{"compound": "clean (0001) surface of ruthenium", "system": "reaction C4H9S* + NH3 → BuSH + NH2* at a full inhibitor layer of butanethiol (bound by BuSH → C4H9S* + ½ H2; 5.7 per nm²), 1.57 nm² periodic slab, gas held at 10 Pa", "method": "transition-state theory on optB88-vdW//r²SCAN+rVV10", "remark": "r2SCAN+rVV10 missed its lab check on layers' densities and losses; a higher saddle may lie on the way", "log10(k_rev/s⁻¹) at 250 °C": 10.3, "log10 of the fraction of impinging molecules that react at 250 °C": -16.0}
{"compound": "bare C54-phase TiSi2(001)", "system": "reaction SiMe2(NMe2)2 → C6H17N2Si* + H* (by C-H scission; SiMe2(NMe2)2 = bis(dimethylamino)dimethylsilane), 1.57 nm² periodic slab, gas held at 10 Pa", "method": "transition-state theory on optB88-vdW//r²SCAN+rVV10", "remark": "r2SCAN+rVV10 missed its lab check on sticking probabilities; other bonds change too; the slab has a lower form", "log10(k_rev/s⁻¹) at 250 °C": 9.4}
{"compound": "clean (110) surface of molybdenum", "system": "reaction Ru(EtCp)2 → C14H17Ru* + H* (by C-H scission; Ru(EtCp)2 = bis(ethylcyclopentadienyl)ruthenium), 1.12 nm² periodic slab, gas held at 10 Pa", "method": "transition-state theory on r²SCAN+rVV10", "remark": "this method missed its lab check on sticking probabilities; crowded by its periodic images", "log10(k_rev/s⁻¹) at 250 °C": 1.1, "log10 of the fraction of impinging molecules that react at 250 °C": 0.0}
{"compound": "amorphous Al2O3 with 7.2 OH per nm²", "system": "reaction O-H* + B2H6 → O-B2H5* + H2, 1.11 nm² cell, gas at 10 Pa", "method": "transition-state theory on HSE06-D3(BJ)//r²SCAN+rVV10", "remark": "r2SCAN+rVV10 missed its lab check on sticking probabilities; a higher saddle may lie on the way; one patch of a glass that a learned potential made; other bonds change too; the slab has a lower form", "log10(k_rev/s⁻¹) at 250 °C": 0.4, "log10 of the fraction of impinging molecules that react at 250 °C": -6.5}
{"compound": "methyl-terminated amorphous SiO2 with residual OH (2.8 Si-CH3 and 1.4 OH per nm²), a model of SiOCH", "system": "reaction O-H* + Ru(acac)3 → O-Ru(acac)2* + Hacac (Ru(acac)3 = tris(acetylacetonato)ruthenium) at a full inhibitor layer of (dimethylamino)trimethylsilane (bound by SiMe3(NMe2) + H* → SiC3H9* + C2H7N; 0.7 per nm²), 1.45 nm² periodic slab, gas held at 10 Pa", "method": "transition-state theory on optB88-vdW//r²SCAN+rVV10", "remark": "not checked against measurements; an unconfirmed saddle; one patch of a glass that a learned potential made; the slab may have a lower form; with estimated vibrations", "log10(k_rev/s⁻¹) at 250 °C": 12.1, "log10 of the fraction of impinging molecules that react at 250 °C": -14.1}
{"compound": "clean (111) surface of copper", "system": "reaction C6H4N3* + H2 → benzotriazole + H* at a full inhibitor layer of benzotriazole (bound by benzotriazole → C6H4N3* + ½ H2; 4.7 per nm²), 1.48 nm² periodic slab, gas held at 10 Pa", "method": "transition-state theory on optB88-vdW//r²SCAN+rVV10", "remark": "r2SCAN+rVV10 missed its lab check on layers' densities and losses", "log10(k_rev/s⁻¹) at 250 °C": 5.2, "log10 of the fraction of impinging molecules that react at 250 °C": -8.9}
{"compound": "hydroxylated monoclinic ZrO2(-111), with 4.5 bridging OH per nm²", "system": "reaction MoCl5 → MoCl4* + Cl* at a full inhibitor layer of bis(dimethylamino)dimethylsilane (bound by SiMe2(NMe2)2 + H* → SiC4H12N* + C2H7N; 2.3 per nm²), less one molecule per cell,, 1.33 nm² cell, gas at 10 Pa", "method": "transition-state theory on rev-vdW-DF2//r²SCAN+rVV10", "remark": "not checked against measurements; from a constrained structure, not a true saddle; in the adsorbed product the ligand only bridges to the surface; other bonds change too; with estimated vibrations", "log10(k_rev/s⁻¹) at 400 °C": 8.4}
{"compound": "clean (110) surface of tungsten", "system": "reaction Zr(NMe2)4 → C8H23N4Zr* + H* (by C-H scission; Zr(NMe2)4 = tetrakis(dimethylamido)zirconium) at a full inhibitor layer of bis(dimethylamino)dimethylsilane (bound by SiMe2(NMe2)2 → SiC4H12N* + C2H6N*; 1.3 per nm²), 1.48 nm² periodic slab, gas held at 10 Pa", "method": "transition-state theory on optB88-vdW//r²SCAN+rVV10", "remark": "not checked against measurements; other bonds change too; with estimated vibrations", "log10(k_rev/s⁻¹) at 250 °C": 3.8}
{"compound": "fluorine-functionalized amorphous HfO2 at a coverage of 6.7 F/nm²", "system": "reaction F* + aniline → NHPh* + HF, 1.19 nm² periodic slab, gas held at 10 Pa", "method": "transition-state theory on r²SCAN+rVV10", "remark": "this method missed its lab check on sticking probabilities; one patch of a glass that a learned potential made; the slab has a lower form", "log10(k_rev/s⁻¹) at 250 °C": 6.4, "log10 of the fraction of impinging molecules that react at 250 °C": -12.1}
{"compound": "bare cubic TaN(100), distorted", "system": "reaction MoO2Cl2 → MoO2Cl* + Cl*, 1.54 nm² periodic slab, gas held at 10 Pa", "method": "transition-state theory on rev-vdW-DF2//r²SCAN+rVV10", "remark": "this method missed its lab check on sticking probabilities; a higher saddle may lie on the way; a structure isn't fully relaxed; its electronic state is in doubt; the ideal slab's distortion is peculiar to this cell; the product is barely a minimum; the saddle may be that of another motion", "log10(k_rev/s⁻¹) at 250 °C": 12.1}
{"compound": "amorphous Si3N4 with 4.3 NH2 and 4.3 NH per nm²", "system": "reaction N-H* + Ru(tmm)(CO)3 → N-Ru(CO)3(tmm·H)* (Ru(tmm)(CO)3 = tricarbonyl(trimethylenemethane)ruthenium), 1.16 nm² cell, gas at 10 Pa", "method": "transition-state theory on r²SCAN+rVV10", "remark": "this method missed its lab check on sticking probabilities; its edge-sharing tetrahedra may be unusually reactive; one patch of a glass that a learned potential made; the reference surface relaxed to a lower form; the saddle may be that of another motion; the slab has a lower form; with estimated vibrations", "log10(k_rev/s⁻¹) at 250 °C": 5.8}
{"compound": "clean (0001) surface of cobalt", "system": "reaction Ru(C6H6)(chd) → C12H13Ru* + H* (by C-H scission; Ru(C6H6)(chd) = (benzene)(1,3-cyclohexadiene)ruthenium), 0.84 nm² periodic slab, gas held at 10 Pa", "method": "transition-state theory on optB88-vdW//r²SCAN+rVV10", "remark": "r2SCAN+rVV10 missed its lab check on sticking probabilities; a higher saddle may lie on the way; crowded by its periodic images", "log10(k_rev/s⁻¹) at 250 °C": 9.4, "log10 of the fraction of impinging molecules that react at 250 °C": 0.0}
{"compound": "AlN(0001), with NH2 on three in four of the top Al atoms and NH3 on the rest, carrying the product of N-H* + MoO2Cl2 → N-MoO2Cl* + HCl", "system": "reaction MoO2Cl* + H2 → MoHO2* + HCl, 1.00 nm² cell, gas at 10 Pa", "method": "transition-state theory on ωB97M-V//r²SCAN+rVV10", "remark": "not checked against measurements; the adsorbed by-product has given its proton to another atom; the polar slab has an unscreened field; the precursor's own reaction is doubtful; the reference surface relaxed to a lower form", "log10(k_rev/s⁻¹) at 250 °C": 8.5}
{"compound": "clean (100) surface of TiN", "system": "reaction MoOCl4 → MoOCl3* + Cl* at a full inhibitor layer of acetylacetone (enol) (bound by Hacac → C5H7O2* + ½ H2; 3.4 per nm²), 1.78 nm² periodic slab, gas held at 10 Pa", "method": "transition-state theory on rev-vdW-DF2//r²SCAN+rVV10", "remark": "not checked against measurements; a product has no bond to the surface, and might desorb; each molecule is taken to wait as the bound ion; its electronic state is in doubt; with estimated vibrations", "log10(k_rev/s⁻¹) at 400 °C": 4.1}